{"compound": "AgAlP2S6", "space_group": "C2, no. 5", "method": "DFT-HSE06", "calculated band gap [eV]": 2.82}
{"compound": "K4MgH6", "space_group": "P4/mnc, no. 128", "method": "DFT-HSE06", "calculated band gap [eV]": 3.39}
{"compound": "Zr3VFe4", "space_group": "P4/mmm, no. 123", "method": "DFT-r2SCAN", "calculated band gap [eV]": 0.00}
{"compound": "SrIn2NpCl8", "space_group": "P2/m", "method": "DFT-HSE06", "calculated band gap [eV]": 0.00}